Relaxed structures from a DFT study of the aqueous cleavage of the Si-N bond of SiF3-NHBH2 (a cluster model of SiBN) by F⁻; 3 further explicit waters

They can include metastable forms and fragments. Learned potentials proposed many of the starting structures.

The reactants' complex (1 B, 4 F, 9 H, 1 N, 3 O and 1 Si atoms, charge -1, singlet), relaxed in B3LYP-D4 in a continuum of water:
19
pbc="F F F"
B 0.123 1.961 1.19
N 0.211 1.058 0.108
Si 0.526 1.469 -1.492
F 1.179 0.256 -2.286
F 1.534 2.694 -1.608
F -0.747 1.917 -2.335
F -0.317 -1.624 0.458
O 2.024 -2.296 -0.522
O -0.966 -1.383 2.983
O -1.786 -1.185 -1.671
H -0.142 1.541 2.289
H 0.314 3.139 1.004
H 0.024 0.051 0.298
H 2.158 -1.66 -1.239
H -0.722 -1.482 2.024
H -1.274 -1.391 -0.846
H -0.808 -0.447 3.173
H 1.139 -2.053 -0.143
H -2.471 -0.564 -1.384

The products' complex (1 B, 4 F, 9 H, 1 N, 3 O and 1 Si atoms, charge -1, singlet), relaxed in B3LYP-D4 in a continuum of water:
19
pbc="F F F"
B 2.621 -0.035 0.59
N 1.822 1.011 1.024
Si -1.132 1.042 -1.635
F -2.497 1.317 -2.5
F 0.179 0.514 -2.469
F -0.648 2.636 -1.901
F -1.627 -0.602 -1.479
O -1.514 -0.721 1.84
O -0.245 -2.415 0.045
O -1.077 1.268 -0.004
H 3.747 -0.154 1.017
H 2.187 -0.823 -0.222
H 0.865 1.167 0.704
H -1.069 -1.443 1.338
H -2.432 -1.017 1.941
H 0.68 -2.118 0.049
H -0.677 -1.847 -0.625
H -1.323 0.517 0.589
H 2.141 1.703 1.697

An intermediate (1 B, 4 F, 9 H, 1 N, 3 O and 1 Si atoms, charge -1, singlet), relaxed in B3LYP-D4 in a continuum of water:
19
pbc="F F F"
B 0.327 2.145 -0.368
N -0.124 1.009 -1.059
Si -1.5 -0.046 -0.866
F -2.047 0.768 0.523
F -2.914 0.281 -1.616
F -1.473 -1.434 0.01
F -0.994 -0.959 -2.224
O 1.442 -2.285 -1.357
O -0.233 0.135 2.564
O 1.871 -0.967 1.095
H -0.266 2.585 0.584
H 1.338 2.691 -0.752
H 0.461 0.743 -1.85
H 1.545 -1.814 -0.499
H 0.625 -1.919 -1.741
H -0.633 -0.535 3.139
H -0.947 0.392 1.947
H 2.415 -0.197 0.874
H 1.108 -0.592 1.595

An intermediate (1 B, 4 F, 9 H, 1 N, 3 O and 1 Si atoms, charge -1, singlet), relaxed in B3LYP-D4 in a continuum of water:
19
pbc="F F F"
B -1.159 -1.879 2.434
N -0.332 -0.796 2.179
Si -0.368 0.473 0.899
F -0.694 -0.634 -0.382
F -2.028 0.801 0.981
F -0.053 1.732 1.993
F 1.286 0.371 0.545
O 1.13 1.472 -2.621
O 0.925 -1.244 -2.446
O -0.368 1.877 -0.491
H -0.942 -2.609 3.382
H -2.112 -2.116 1.719
H 1.72 -1.706 -2.14
H -1.259 2.067 -0.825
H 2.04 1.775 -2.477
H 0.22 1.727 -1.298
H 0.371 -1.126 -1.642
H 1.184 0.483 -2.648
H 0.437 -0.669 2.837

An intermediate (1 B, 4 F, 9 H, 1 N, 3 O and 1 Si atoms, charge -1, singlet), relaxed in B3LYP-D4 in a continuum of water:
19
pbc="F F F"
B 1 2.517 -0.593
N 1.073 1.301 -1.287
Si 0.003 -0.081 -1.441
F 1.064 -0.792 -2.565
F -1.172 -0.061 -2.594
F -1.136 0.585 -0.342
F 1.363 -3.52 -0.904
O -1.081 -1.772 1.896
O -1.076 0.936 2.363
O 0.141 -1.458 -0.49
H 1.922 3.298 -0.69
H 0.049 2.803 0.091
H 1.923 1.185 -1.838
H -1.107 -0.848 2.242
H -1.103 1.003 1.385
H 0.871 -2.657 -0.76
H -1.908 1.331 2.665
H -0.48 -2.251 2.488
H -0.348 -1.519 0.374

A reactant or product on its own (1 B, 3 F, 3 H, 1 N and 1 Si atoms, singlet), relaxed in B3LYP-D4 in a continuum of water:
9
pbc="F F F"
B 1.322 -0.371 -0.742
N 0.329 -0.549 0.253
Si -1.024 0.444 0.425
F -1.841 0.043 1.724
F -0.648 1.982 0.551
F -2.027 0.363 -0.804
H 2.254 -1.13 -0.798
H 1.203 0.55 -1.513
H 0.432 -1.332 0.904
